First-principles data

Formula & Symmetry & Case & Functional & Volume [Å³ per atom] \\
\hline
TiVGe2 & Pmm2 & +3% biaxial strain in the (100) plane & DFT-LDA & 14.9 \\